Simulation summary

La2Fe3 (No. 164), (10-10) surface, 3.5-Å-thick slab / MS-PBEl / WF: 3.18 eV
HfCu2 (No. 191), (11-20) surface, 6.3-Å-thick slab / r2SCAN+rVV10 / WF: 4.36 eV